Simulation summary

r2SCAN meta-GGA predicts that Ba₃ScIrO₆ [R3̄c] has an isochoric specific heat at 298 K of 0.307 J/(g K).
r2SCAN meta-GGA predicts that Li₂CuP₂O₇ [C2/c] has an isochoric specific heat at 298 K of 0.766 J/(g K).